DFT results

Within PBE0-D3(BJ)/SMD//B3LYP-D4, Si–Si bond cleavage in SiH(SiH3)(OH)-SiH3 (a cluster model of silicon) via acid hydrolysis with aqueous H3O⁺ (3 further explicit waters, etchant at 1 mol/L, associative path) (remark: this method missed its lab check; a structure keeps a stray imaginary mode; probably too high, as the hydronium must stay beside the bond) is found to have a Gibbs free energy of the intermediate (adduct) relative to the separated reactants at 25 °C of 48.4 kJ mol⁻¹.
Within ωB97M-V/SMD//B3LYP-D4, Ga–P bond scission in Ga(OH)2(H2O)-PH2, a molecular model of GaP, via acidic hydrolysis with H3O⁺ in water (2 further explicit waters, etchant at 1 mol/L, hydrolysis) (remark: this method missed its lab check; a structure keeps a stray imaginary mode; includes the metal's uptake of water; the metal may hold too few waters) is found to have a G(intermediate) − G(separated reactants) at 25 °C (bond intact, no new metal-bound group other than water) of -5.2 kJ mol⁻¹.
the aqueous cleavage of the Si-C bond of Si(OH)3-C(SiH3)3 (a cluster model of SiC or SiCO) by acid hydrolysis with H3O⁺ (3 further explicit waters, etchant at 1 mol/L, associative path) was studied in ωB97M-V/C-PCM//B3LYP-D4 (remark: this method missed its lab check; a structure keeps a stray imaginary mode; probably too high, as the hydronium must stay beside the bond), where its Gibbs free energy of the intermediate (adduct) relative to the separated reactants at 25 °C equals 93.6 kJ mol⁻¹.
Within ωB97M-V/C-PCM//B3LYP-D4, hydrolysis of Ga(OH)2(H2O)–AsH2 (a cluster mimicking GaAs) at the Ga–As bond promoted by NH3(aq) (3 further explicit waters, etchant at 1 mol/L, hydrolysis) (remark: this method missed its lab check; a structure keeps a stray imaginary mode; includes the metal's uptake of water; the metal may hold too few waters) is found to have a G(intermediate) − G(separated reactants) at 25 °C (bond intact, no new metal-bound group other than water) of 59.4 kJ mol⁻¹.